Computed values

* a-HfO2 (6.7 OH/nm²), methoxo(methyl)bis(methylcyclopentadienyl)hafnium adsorbed on a full inhibitor layer of (dimethylamino)trimethylsilane (bound by SiMe3(NMe2) + H* → SiC3H9* + C2H7N; 2.5 per nm²), less one molecule per cell,, supercell area of 1.19 nm²: transition-state theory on HSE06-D3(BJ)//r2SCAN+rVV10 (remark: not checked against measurements; one patch of a glass that a learned potential made; with estimated vibrations) Arrhenius desorption activation energy of the intact molecule at 250 °C 1.27 eV, base-10 logarithm of the rate constant for desorption of the intact molecule in s⁻¹ at 150 °C 3.6, base-10 logarithm of the rate constant for desorption of the intact molecule in s⁻¹ at 250 °C 6.5, base-10 logarithm of the rate constant for desorption of the intact molecule in s⁻¹ at 350 °C 8.5